Calculations on Si-C bond breaking by HF in the water-solvated Si(CH3)(OH)2-CH3 cluster model of a low-permittivity organosilicate (3 further explicit waters, etchant at 1 mol/L, a second alternative to the lowest path found, direct path with no adduct) with ωB97M-V/SMD//B3LYP-D4 (remark: this method missed its lab check) yield a Gibbs free energy barrier at 25 °C (largest rise from the reactants or any preceding minimum) of 171.7 kJ/mol.
Calculations on the aqueous cleavage of the Si-N bond of Si(OH)3-NHSiH3 (a cluster model of silicon nitride) by H3PO4 (1 further explicit water, etchant at 1 mol/L, associative path) with ωB97M-V/SMD//B3LYP-D4 (remark: this method missed its lab check; ωB97M-V's Si-N barriers are far below those from measured etch rates) yield a Gibbs free energy barrier at 25 °C (largest rise from the reactants or any preceding minimum) of 34.2 kJ/mol, a lg(k/s⁻¹) per bond from Eyring theory at 25 °C and c(etchant) = 1 mol/L of 6.8 and a log10 of the bimolecular Eyring rate constant per bond (L mol⁻¹ s⁻¹, 25 °C, dilute limit) of 6.8.
With r2SCAN-D4/SMD//B3LYP-D4, we obtain for the wet chemical oxidation of the Si-Si bond of Si(SiH3)2(OH)-SiH3 (Si cluster model) with aqueous H2O2 (4 addl. explicit H2O, 1 M etchant, alt. path (not lowest found), stepwise oxidation) (remark: this method missed its lab check) a Gibbs free energy barrier at 25 °C (largest rise from the reactants or any preceding minimum) of 69.2 kJ/mol.
Calculations on Si-Si bond oxidation in an aqueous medium with ClO⁻ as the oxidant (silicon represented by a SiH(OH)2-SiH3 cluster) (multistep oxidation in 1 M etchant with 3 extra explicit solvent waters) with LC-ωPBE-D3(BJ)/SMD//B3LYP-D4 (remark: this method missed its lab check; only the oxidant's O transfer was searched, and its Cl transfer may be much faster) yield a Gibbs free energy barrier at 25 °C (largest rise from the reactants or any preceding minimum) of 58.7 kJ/mol and a lg(k/s⁻¹) per bond from Eyring theory at 25 °C and c(etchant) = 1 mol/L of 2.5.
With r2SCAN-D4/SMD//B3LYP-D4, we obtain for H3O⁺-assisted cleavage of the Si–N bond by HF in water for the SiF3-NHSi(CH3)3 cluster model of SiCN (extra explicit H2O: 3, etchant: 1 mol/L, preassociated, mechanism: associative) (remark: this method missed its lab check; another path, with a much lower barrier, may be taken instead; ωB97M-V's Si-N barriers are far below those from measured etch rates) a Gibbs free energy barrier at 25 °C (largest rise from the reactants or any preceding minimum, including off-path minima) of 69.3 kJ/mol and a log10 of the reaction rate per bond in 1/s from the Eyring equation at 25 °C with the preassociated etchant complex at 1 M of 0.7.
Calculations on the aqueous oxidation of the Si-H bond of SiH(CH3)2-H (a cluster model of hydrogen-rich SiC or SiCO) by H2O2 (3 further explicit waters, etchant at 1 mol/L, an alternative to the lowest path found, multistep oxidation) with ωB97M-V/C-PCM//B3LYP-D4 (remark: this method missed its lab check) yield a Gibbs free energy barrier at 25 °C (largest rise from the reactants or any preceding minimum) of 173.7 kJ/mol.
With PBE0-D3(BJ)/SMD//B3LYP-D4, we obtain for Si-O bond rupture in the Si(CH2CH2CF3)(OH)2-OSiH3 model cluster by acid hydrolysis with H3O⁺(aq), representing a low-k film or a silane monolayer (1 M etchant, 3 more waters treated explicitly, associative channel) (remark: this method missed its lab check; probably too high, as the hydronium must stay beside the bond) a Gibbs free energy barrier at 25 °C (largest rise from the reactants or any preceding minimum) of 96.3 kJ/mol and a lg(k/s⁻¹) per bond from Eyring theory at 25 °C and c(etchant) = 1 mol/L of -4.1.
With LC-ωPBE-D3(BJ)/SMD//B3LYP-D4, we obtain for Cd–S bond cleavage in Cd(OH)(H2O)2-SH (a cluster model of CdS) by HF in aqueous solution (3 added explicit waters, c(etchant) = 1 mol/L, direct no-adduct path instead of the lowest path located) (remark: this method missed its lab check; the metal has fewer neighbors than in many solids, so may react far more easily than its film; the metal may hold too few waters; ωB97M-V's barriers on metals are below measured ones) a Gibbs free energy barrier at 25 °C (largest rise from the reactants or any preceding minimum) of 70.3 kJ/mol.
With ωB97M-V/C-PCM//B3LYP-D4, we obtain for Si-N bond breaking by acid hydrolysis (H3O⁺ in water, Si3N4 cluster model Si(NH2)2(OH)-NHSiH3) (1 M etchant, 2 more waters treated explicitly, associative channel) (remark: this method missed its lab check; probably overstates the barrier, as another protonated group would leave first; ωB97M-V's Si-N barriers are far below those from measured etch rates) a Gibbs free energy barrier at 25 °C (largest rise from the reactants or any preceding minimum) of 57.5 kJ/mol and a lg(k/s⁻¹) per bond from Eyring theory at 25 °C and c(etchant) = 1 mol/L of 2.7.
With ωB97M-V/SMD//B3LYP-D4, we obtain for splitting of Si(OSiH3)2(OH)–CH3 (a cluster mimicking low-k organosilica) at the Si–C bond by HF and H3O⁺ acting together in water (1 M pre-complexed etchant, +3 explicit H2O, associative route, alternative to the lowest route found) (remark: this method missed its lab check) a Gibbs free energy barrier at 25 °C (largest rise from the reactants or any preceding minimum) of 169.9 kJ/mol.
Calculations on the aqueous cleavage of the Si-O bond of Si(CH3)(OH)2-OSiH3 (a cluster model of a low-k organosilicate) by acetic acid (1 M etchant, 3 more waters treated explicitly, associative channel) with ωB97M-V/SMD//B3LYP-D4 (remark: this method missed its lab check) yield a Gibbs free energy barrier at 25 °C (largest rise from the reactants or any preceding minimum) of 82.0 kJ/mol, a lg(k/s⁻¹) per bond from Eyring theory at 25 °C and c(etchant) = 1 mol/L of -1.6 and a log10 of the bimolecular Eyring rate constant per bond (L mol⁻¹ s⁻¹, 25 °C, dilute limit) of -1.6.
Calculations on the aqueous cleavage of the In-O bond of In(OH)2(H2O)-OSn(OH)3 (a cluster model of an oxide of In, Ga, Zn or Sn, such as IGZO or ITO) by HF with H3O⁺ (pathway with the new ligand coordinating to the metal first, 3 additional explicit waters, preformed etchant complex at 1 mol/L) with ωB97M-V/C-PCM//B3LYP-D4 (remark: this method missed its lab check; the metal has fewer neighbors than in many solids, so may react far more easily than its film; the metal may hold too few waters; ωB97M-V's barriers on metals are below measured ones; forms with a further bridge, which can be much lower, were left out) yield a Gibbs free energy barrier at 25 °C (largest rise from the reactants or any preceding minimum) of 41.7 kJ/mol and a log10 of the reaction rate per bond in 1/s from the Eyring equation at 25 °C with the preassociated etchant complex at 1 M of 5.5.
With r2SCAN-D4/SMD//B3LYP-D4, we obtain for the aqueous cleavage of the Si-Si bond of SiHF2-SiH3 (a cluster model of silicon) by water (helped by H3PO4) (3 further explicit waters, etchant at 1 mol/L, associative path) (remark: this method missed its lab check) a Gibbs free energy barrier at 25 °C (largest rise from the reactants or any preceding minimum) of 88.9 kJ/mol and a lg(k/s⁻¹) per bond from Eyring theory at 25 °C and c(etchant) = 1 mol/L of -2.8.
With LC-ωPBE-D3(BJ)/SMD//B3LYP-D4, we obtain for the Si–O bond-breaking reaction of HF with the aluminum silicate cluster Si(OH)3-OAl(OH)2(H2O) in water (1 M etchant, 3 more waters treated explicitly, associative channel) (remark: this method missed its lab check; the metal has fewer neighbors than in many solids, so may react far more easily than its film; the metal may hold too few waters; forms with a further bridge, which can be much lower, were left out) a Gibbs free energy barrier at 25 °C (largest rise from the reactants or any preceding minimum) of 45.9 kJ/mol and a lg(k/s⁻¹) per bond from Eyring theory at 25 °C and c(etchant) = 1 mol/L of 4.7.
With LC-ωPBE-D3(BJ)/SMD//B3LYP-D4, we obtain for the aqueous cleavage, by acid hydrolysis with H3O⁺, of the Sn-O bond of SnF3-OSi(OH)3 in a cluster model of tin silicate (microsolvated by 3 additional H2O, c(etchant) = 1 mol/L, bond hydrolysis) (remark: this method missed its lab check; the metal has fewer neighbors than in many solids, so may react far more easily than its film; the metal may hold too few waters; ωB97M-V's barriers on metals are below measured ones; forms with a further bridge, which can be much lower, were left out) a Gibbs free energy barrier at 25 °C (largest rise from the reactants or any preceding minimum) of 55.7 kJ/mol and a lg(k/s⁻¹) per bond from Eyring theory at 25 °C and c(etchant) = 1 mol/L of 3.0.
With r2SCAN-D4/SMD//B3LYP-D4, we obtain for Si-C bond oxidation of Si(OH)2F-CH2SiH3 (cluster model for SiC or SiCO) by aqueous peroxyacetic acid (3 addl. explicit H2O, 1 M etchant, alt. path (not lowest found), stepwise oxidation) (remark: this method missed its lab check) a Gibbs free energy barrier at 25 °C (largest rise from the reactants or any preceding minimum) of 91.9 kJ/mol.
With ωB97M-V/SMD//B3LYP-D4, we obtain for the wet-etch step in which aqueous F⁻ breaks the Si-O bond of the SiGe cluster model SiH(GeH3)2-OH (1 M etchant, 3 more waters treated explicitly, associative channel) (remark: this method missed its lab check; rough, as its top isn't a saddle) a Gibbs free energy barrier at 25 °C (largest rise from the reactants or any preceding minimum) of 88.6 kJ/mol, a lg(k/s⁻¹) per bond from Eyring theory at 25 °C and c(etchant) = 1 mol/L of -2.7 and a log10 of the bimolecular Eyring rate constant per bond (L mol⁻¹ s⁻¹, 25 °C, dilute limit) of -2.7.
With ωB97M-V/C-PCM//B3LYP-D4, we obtain for NH2O⁻ attack on GeH(SiH3)2–H (molecular model of SiGe) in water with rupture of the Ge–H bond (explicit solvation by 3 extra waters, 1 molar etchant, direct channel, not via an adduct) (remark: this method missed its lab check; ωB97M-V's barriers for Ge and SiGe are far above those from measured etch rates) a Gibbs free energy barrier at 25 °C (largest rise from the reactants or any preceding minimum) of 118.7 kJ/mol and a lg(k/s⁻¹) per bond from Eyring theory at 25 °C and c(etchant) = 1 mol/L of -8.0.
Calculations on the aqueous cleavage of the Si-Si bond of SiH2-SiH2 in the ring SiH2(SiH2)5 (a cluster model of amorphous silicon) by F⁻ (3 further explicit waters, etchant at 1 mol/L, an alternative to the lowest path found, associative path) with ωB97M-V/C-PCM//B3LYP-D4 (remark: this method missed its lab check; rough, as a constrained structure stands in for a saddle) yield a Gibbs free energy barrier at 25 °C (largest rise from the reactants or any preceding minimum) of 88.3 kJ/mol.
With r2SCAN-D4/SMD//B3LYP-D4, we obtain for Sn–O bond cleavage in Sn(OH)3-OSn(OH)3 (a cluster model of SnO2) by H3PO4 in aqueous solution (no further explicit waters, etchant at 1 mol/L, an alternative to the lowest path found, a path on which the metal first binds the new group) (remark: this method missed its lab check; the metal has fewer neighbors than in many solids, so may react far more easily than its film; the metal may hold too few waters; ωB97M-V's barriers on metals are below measured ones; forms with a further bridge, which can be much lower, were left out) a Gibbs free energy barrier at 25 °C (largest rise from the reactants or any preceding minimum) of 43.9 kJ/mol.
With r2SCAN-D4/SMD//B3LYP-D4, we obtain for the aqueous cleavage of the Ge-Si bond of Ge(SiH3)2(OH)-SiH3 (a cluster model of SiGe) by HF with H3O⁺ (3 further explicit waters, etchant at 1 mol/L, its parts already together, an alternative to the lowest path found, dissociative path) (remark: this method missed its lab check; rough, as a constrained structure stands in for a saddle; ωB97M-V's barriers for Ge and SiGe are far above those from measured etch rates) a Gibbs free energy barrier at 25 °C (largest rise from the reactants or any preceding minimum) of 164.7 kJ/mol.
Calculations on the aqueous cleavage of the Si-O bond of Si(OH)2F-OSiH3 (a cluster model of SiO2) by OH⁻ (6 further explicit waters, etchant at 1 mol/L, associative path) with ωB97M-V/C-PCM//B3LYP-D4 (remark: this method missed its lab check) yield a Gibbs free energy barrier at 25 °C (largest rise from the reactants or any preceding minimum) of 57.0 kJ/mol and a lg(k/s⁻¹) per bond from Eyring theory at 25 °C and c(etchant) = 1 mol/L of 2.8.
Calculations on wet-chemical Si-Si bond oxidation by aqueous peracetic acid in a Si(OH)3-SiH2F cluster representing silicon (multistep oxidation in 1 M etchant with 3 extra explicit solvent waters) with ωB97M-V/SMD//B3LYP-D4 (remark: this method missed its lab check; a lower path may exist) yield a Gibbs free energy barrier at 25 °C (largest rise from the reactants or any preceding minimum) of 58.8 kJ/mol, a lg(k/s⁻¹) per bond from Eyring theory at 25 °C and c(etchant) = 1 mol/L of 2.5 and a log10 of the bimolecular Eyring rate constant per bond (L mol⁻¹ s⁻¹, 25 °C, dilute limit) of 2.5.
Calculations on the aqueous cleavage of the Si-O bond of SiF3-OSi(CH3)3 (a cluster model of a silylated oxide or low-k film) by water (3 further explicit waters, in pure water, associative path) with ωB97M-V/SMD//B3LYP-D4 (remark: this method missed its lab check) yield a Gibbs free energy barrier at 25 °C (largest rise from the reactants or any preceding minimum) of 41.1 kJ/mol and a log10 of the per-bond transition state theory rate in s⁻¹ at 25 °C in pure H2O of 5.6.